First-principles data

DFT (r2SCAN) gives Ta2AlC MAX phase in P63/mmc an electronic density of states near the Fermi level (within about 0.2 eV) of 0.306 states/eV per atom.

DFT (PBEsol) gives a (110)-oriented film of Ba4Mg5Y (about 12 Å thick (on the ordered crystal's own axes)) a lattice constant a of 5.780 angstrom, a b lattice parameter of 21.59 angstrom, an average nearest-neighbor distance ⟨d_NN⟩ of 3.428 angstrom and a vertical height h between the lowest and highest atoms of 9.437 angstrom.

WC predicts that the Au_Ni defect in nickel aluminate (NiAl2O4) in I41/amd (1 in 4) has an electronic density of states near the Fermi level (within about 0.4 eV) of 0.393 states/eV per atom, a spin polarisation near the Fermi level of -78.91 %, a total magnetization of the cell of 6.887 μ_B and a largest on-site spin moment of 1.704 μ_B.

hybrid DFT (HSE06) predicts that the Al_Pd defect in TaPd in P4/nmm (1 in 16) (remark: doubtful: it includes the strain energy of another functional's geometry) has a substitution energy of 0.6 eV.

N12 predicts that La2Sc2Ge2N in I4/mmm has an electronic density of states near the Fermi level (within about 0.2 eV) of 0.865 states/eV per atom.

r²SCAN+SOC predicts that Si substituting for Ga in TaPt9Ga2 in P4/mmm (1 in 8) has an electronic density of states near the Fermi level (within about 0.4 eV) of 0.385 states/eV per atom.

hybrid DFT (HSE06) gives Zn3AlGa4 in R-3m a V/N of 17 Å³ per atom.

DFT (r2SCAN) gives a (100)-oriented NiGaO3 surface in R-3 (8.2 Å film) a specific surface energy of 1.8 J/m2.

DFT (r2SCAN) gives the Al_Sn defect in SnSi2Ge3 in P21 (1 in 4) a lattice constant a of 5.724 angstrom, a b lattice parameter of 5.676 angstrom, a cell length c of 9.003 angstrom, an average distance from the dopant site to its 4 nearest neighbors of 2.473 angstrom and a volume change per atom of -1.516 %.

DFT (PBEsol) gives the (010) facet of calcium tungstate (CaWO4) in P2/c (11.5 Å film) a CBM depth below vacuum of 3.7 eV.

r²SCAN+D3(BJ)-ATM predicts that NbSiSe in P4/nmm has an electronic density of states near the Fermi level (within about 0.4 eV) of 0.383 states/eV per atom.

HLE17 gives an atomically thin sheet of ZrSnS4 in Pmn21 (1 layer) an ionization energy of 8.3 eV.